Simulation summary

HSE gives trigonal ordered In0.5Al0.5P0.5Sb0.5 (P3m1) a DOS within ~0.4 eV of E_F of 0.032 states/eV per atom, a Hill shear modulus of 31.76 GPa, a polycrystalline Young's modulus (Hill) of 80.81 GPa, an elastic constant C11 of 101.1 GPa, an elastic constant C12 of 37.75 GPa and an elastic constant C13 of 31.24 GPa.
GGA-PBEsol gives Sb at the Ta position in trigonal tantalum disilicide (P3_112) (site fraction 1/9) a DOS within ~0.4 eV of E_F of 0.316 states/eV per atom.
r2SCAN+D3(BJ)+SOC gives Ge at the Al position (next to 4 P) in rhombohedral ordered Ga0.6Al0.4P0.6Sb0.4 (R3m) (25% Ge-doped) a DOS within ~0.4 eV of E_F of 0.081 states/eV per atom.
DFT-LDA gives cubic Sc4Ir7Ge6 (Im-3m) a DOS within ~0.4 eV of E_F of 0.413 states/eV per atom.
r2SCAN+SOC predicts that Hg at the Al position in hexagonal ZrAgAl (P6_3/mmc) (site fraction 1/12) has a DOS within ~0.4 eV of E_F of 0.679 states/eV per atom.
HSE predicts that monoclinic ScHfZr2N (P2/m) has a DOS within ~0.4 eV of E_F of 0.697 states/eV per atom.
r2SCAN+SOC predicts that Ti at the Hf position in tetragonal Hf2ZrNi (P4/mmm) (site fraction 1/16) has a DOS within ~0.4 eV of E_F of 0.944 states/eV per atom.
r²SCAN predicts that Ba2IrZn6 (P-3m1) has a DOS within ~0.4 eV of E_F of 0.511 states/eV per atom.
vdW-DF3-opt1 gives a neutral H interstitial in tetragonal Hf5Al11 (P4mm) (calculated in a cell of 32 atoms) a DOS within ~0.4 eV of E_F of 0.355 states/eV per atom.
r²SCAN gives a neutral Ir vacancy (site 2 of 2) in WRuIr2O8 (Cmm2) (24-atom cell) a DOS within ~0.4 eV of E_F of 0.427 states/eV per atom.
r2SCAN+SOC gives orthorhombic SrIrIn6 (Pmma) a DOS within ~0.4 eV of E_F of 0.290 states/eV per atom.
GGA-PBEsol predicts that Na at the Ca position in rhombohedral Ba3CaAu (R-3m) (site fraction 1/7) has a DOS within ~0.4 eV of E_F of 1.158 states/eV per atom.
HSE predicts that P substituting for Te in La3Te2S (P-3m1) (1 in 8) has a DOS within ~0.4 eV of E_F of 0.456 states/eV per atom.
vdW-DF3-opt1 gives rhombohedral ScRh3Si7 (R-3c) a DOS within ~0.4 eV of E_F of 0.227 states/eV per atom.
HSE predicts that a neutral Sc monovacancy (site 1 of 2) in hexagonal Sc4SnC2Se (P-6m2) (calculated in a cell of 32 atoms) has a DOS within ~0.4 eV of E_F of 0.283 states/eV per atom.
SG4 predicts that Ge substituting for Ga in In3GaBi4 (P-43m) (1 in 4) has a DOS within ~0.4 eV of E_F of 0.474 states/eV per atom.